DFT results

one-shot HSE06 on r2SCAN+rVV10 orbitals and geometries run on bulk layered hexagonal (P63/mmc) ZnO (remark: not checked against measurements) finished: energy relative to bulk wurtzite (P63mc) = 130.2 meV per cation